[DD-RSH-CAM] HfO2 (space group Pca21), As on O's site, on the 4a site with 3 Hf + 1 O neighbours at a mean 2.21 Å (remark: an unsure finite-size correction; this method missed its lab check): (7+/5+) charge transition level above the VBM = 2.69 eV, (7+/5+) charge transition level below the CBM = 4.43 eV
[r2SCAN with half a core hole] amorphous oxide with a metal composition of In:Ga:Zn = 2:3:1, O atom (neighbours In at 2.08 Å (which has 6 O), In at 2.09 Å (6 O), In at 2.14 Å (6 O)), defect-free, melt-quenched sample 7, broadened by 1 eV, energy scale aligned to the experimental peak of ZnO (remark: not checked against measurements; a learned potential made the glass): O K-edge XANES peak height (absolute cross section, peak 1 of 2) = 1.46 Mb, O K-edge XAS peak cross-section (peak 2 of 2) = 0.91 Mb
[RPBE//rev-vdW-DF2] reaction Mo(N(CH3)2)4* → Mo(CH3NCH2)(N(CH3)2)3* + H* on Si-terminated tetragonal MoSi2(112): saddle-point energy with respect to the gaseous reactant = 0.92 eV
[PBEsol on r2SCAN geometries] amorphous Ni55W45 with one added Re atom, starting positions at the largest voids, after relaxation, mean over sites (remark: not checked against measurements; a learned potential made the glass; other atoms move most in some hops): saddle-point energy of the lowest-barrier hop relative to bulk Re = 2.89 eV
[harmonic transition-state theory on RPBE//rev-vdW-DF2] hydrogen elimination from tmeda* yielding CH3N(CH2)CH2CH2N(CH3)CH3* + H* on the (110) facet of Co/Si-terminated CoSi2, tmeda: tetramethylethylenediamine (remark: the reactant is unbound in this method, so this means little): base-10 logarithm of the forward reaction rate constant in s⁻¹ at 200 °C = 5.5, base-10 logarithm of the forward reaction rate constant in s⁻¹ at 300 °C = 7.0, base-10 logarithm of the forward reaction rate constant in s⁻¹ at 400 °C = 8.0
[rev-vdW-DF2] HCHO adsorbed on Ru(0001) precovered with 1.3 cod per nm², 1.59 nm² cell, cod: 1,5-cyclooctadiene (remark: this method missed its lab check on clean surfaces): E_ad (negative = bound) = -1.44 eV
[HISS] α-Al2O3 (space group No. 167), O-site Te, net spin moment: 0 μB for charge 0, 1 μB for charge -1 (remark: one charge is never the lowest (negative U)): mass-weighted atomic displacement between the relaxed 0 and -1 charge states = 6.85 amu^½ Å, peak atomic displacement for the 0/-1 charge-state pair = 0.82 Å
[PBEsol] O/Ir(111) at θ = 1/4 ML, fcc hollow sites, (2×2), band of the C-C stretch of CH2 bonded to C and Ir (one mode per cell) at the reacting site after the step Ru(EtCp)2 → C14H17Ru* + H* (Ru(EtCp)2 dissociates at a C-H bond of an ethyl's CH3), 1.0 nm² supercell (remark: such values missed their lab check in r2SCAN+rVV10; the product may have lower forms): harmonic frequency = 1006 cm⁻¹
[HISS] 4H-SiC, Si-site Sc paired with Si-site vanadium, both on k sites of Si, spin moment 1 μB in charge state +1 and 0 μB in charge state 0, metastable in charge state 0 (remark: such values missed their lab check): emission FWHM at 0 K for electron capture in charge state +1 = 0.44 eV
[HSE06 at r2SCAN's lattice] MgO, Mg-site Na paired with H at an interstitial site, charge 0, Cs symmetry, local vibrational mode: the 3rd highest of 3, a bend or wag of H across its bond to O: harmonic vibrational frequency = 920 cm⁻¹
[r2SCAN] InAs, In-site Cr, q = +1, spin state 2S = 2 (remark: the host's gap nearly or wholly closes in this functional): force constant k of the Cr–As stretch (4 nearest As atoms) = 5.3 eV/Å²
[transition-state theory on r2SCAN+rVV10] single selenium atom on a pristine suspended single-layer 1H-WS2 membrane (remark: not checked against measurements; bonds of the sheet break open; new bonds form within the sheet; the atom probably desorbs more easily than it passes; rough, by a factor of ten or more; no tunnelling): log10 of the rate constant in s⁻¹ for crossing the barrier through the sheet from the landing site at 25 °C = -116.4, log10 ν₀ for crossing through the sheet from the landing site, 25 °C (ν₀ in s⁻¹) = 11.6, log10 of the rate constant in s⁻¹ for crossing the barrier through the sheet from the landing site at 400 °C = -45.1, log10 ν₀ for crossing through the sheet from the landing site, 400 °C (ν₀ in s⁻¹) = 11.6
[r2SCAN-D4//ωB97X-D3(BJ)] gas-phase dissociative ionization e⁻ + Ti(NHtBu)(OMe)3 → Ti(NHtBu)(OMe)2⁺ + OCH3 + 2 e⁻ (remark: not checked against measurements): thermodynamic threshold energy at 0 K = 10.14 eV
[HSE06] interstitial O near the a-HfO2/a-InGa3Zn2O8 interface, 1.1 Å into amorphous InGa3Zn2O8 from interface 1, bonded to 1 Hf + 1 O at charge +2 and to 1 Ga + 1 Hf + 1 In at charge -2 (remark: one site in one model; this method missed its lab check): isotropic 17O hyperfine splitting constant of the atom bearing the most spin density, in the +2 charge state = -45.3 MHz
[ωB97X-D3(BJ)] transition state of the gas-phase ligand exchange SiH2Cl2 + Si(CH3)3(N(CH3)2) → SiHCl2N(CH3)2 + SiH(CH3)3, singlet pathway: r_Si–H (forming bond) = 1.65 Å, MBO of the forming Si–H bond = 0.51
[PBEsol on r2SCAN geometries] InGaAs2, lattice As atom given an initial recoil energy, CuAu-ordered zinc blende, struck atom bonded to 2 Ga and 2 In, 144-atom supercell at 0 K, kick about 3° off [111] and 70° off the nearest bond, aimed 2.2 Å wide of the As atom 3.3 Å ahead, single trajectory following a 9.95 eV recoil (remark: not checked against measurements): stored energy E_stored of the displacement damage after structural relaxation = 4.67 eV